Simulation summary

Task: estimate the r²SCAN result for Ru at the Σ11(332)[1-10] STGB in bcc Mo (1.07 at/nm² of solute) (remark: this method missed its lab check).
Answer: energy change on moving the solute from its most stable bulk Mo site to the most stable segregation site (negative if bound) -1.33 eV